Calculated properties

| compound | space group | case | theory | remark | result |
|---|---|---|---|---|---|
| Al in place of one N atom in the top plane of the N-terminated ε-TaN(10-11) surface | - | aluminum relaxes away from the ideal site | RPBE on rescaled rev-vdW-DF2 geometries | the same calculation in rev-vdW-DF2 missed its lab check on pure metals; metastable, as the impurity lies lower away from the site | substitution energy (Al taken from solid Al, N returned to gaseous NH3 minus 3/2 H2) 1.81 eV; E_seg (vs. equivalent site 4.8 Å deep, negative when this site is preferred) -5.51 eV |
| zinc-blende gallium arsenide | F-43m, cubic | arsenic-vacancy-assisted migration of arsenic-site phosphorus, path: the lowest for long-range travel, charge -1 | r²SCAN | this method missed its lab check | volume of migration, defined as +∂Em/∂p 10.1 Å³; dE_m/dε for in-plane biaxial strain, (001) plane (ε > 0 in tension, min. over orientations) -167 meV/%; dE_m/dε for in-plane biaxial strain, (001) plane (ε > 0 in tension, max. over orientations) 101 meV/%; (∂Em/∂ε)_min over orientations, uniaxial stress along [110], tension positive -117 meV/%; (∂Em/∂ε)_max over orientations, uniaxial stress along [110], tension positive 105 meV/% |
| amorphous In-Ga-Zn oxide (In:Ga:Zn = 5:1:3) | - | O atom (neighbours In at 2.11 Å (which has 5 O), In at 2.15 Å (6 O), In at 2.31 Å (6 O)), defect-free, quenched sample 1, 1 eV broadening, energy scale calibrated to ZnO's measured peak | r2SCAN with a full core hole | such values missed their lab check; a learned potential made the glass | onset energy of the oxygen K-edge NEXAFS spectrum at the 0.25 Mb level 531.31 eV; absorption-weighted mean photon energy ⟨E⟩ at the O K edge from 528 to 548 eV 537.93 eV; photon energy of the 1st of 2 absorption maxima at the oxygen K edge 532.9 eV; E_peak (O K-edge XAS, 2nd of 2 peaks) 536.1 eV |
| InGaZnO4 | P2/m | Au on Ga's site, Ga and Zn ordered in rows, charge +1, spin 1/2, about Cs symmetry | HSE06 | - | total net spin on gold atoms 0.24 electrons; total net spin on gallium atoms -0.01 electrons; total net spin on indium atoms 0.00 electrons; total net spin on oxygen atoms 0.74 electrons; total net spin on zinc atoms 0.03 electrons |
| gaseous methanesulfonic acid (MeSO3H) | - | O atom (bonded to H and S), gas phase, single molecule | r2SCAN on r2SCAN+rVV10 geometries | - | O Bader charge (ground state) -1.25 e; net Bader charge of the core-ionized oxygen atom, core-hole charge included -0.75 e |
| substitutional Sn at a top-layer Si site of the Si-terminated IrSi(011) surface | - | indices refer to a cell with b < a < c | rev-vdW-DF2 | this method missed its lab check on pure metals | substitution energy E_sub (Sn from solid α-Sn, Si to solid Si) 0.22 eV |
| calcium monosilicide | Cmcm, orthorhombic | nitrogen displaced off-center from the silicon lattice site | RPBE + defect scattering theory | not checked against measurements | Tr(Δρ0)/(3c) (c → 0) 47.1 μΩ cm per at.% |
| reactant complex of the gas-phase reaction HfCp2Cl2 + Si(OH)(NH2)3 → Hf(OSi(NH2)3)CpCl2 + CpH | - | singlet; second reactant: a molecular model of a silanol on nitride; surface modeled: silicon nitride | ωB97X-D3(BJ) | - | d(Hf–C) for the bond broken by the reaction 2.48 angstrom; Mayer bond order (MBO) of the Hf–C bond cleaved during the reaction 1.91; d(H–O) for the bond broken by the reaction 0.97 angstrom; Mayer bond order (MBO) of the H–O bond cleaved during the reaction 0.88; separation of the hafnium and oxygen atoms between which the reaction forms a bond 3.82 angstrom; Mayer bond order of the Hf–O bond formed in the reaction 0.04 |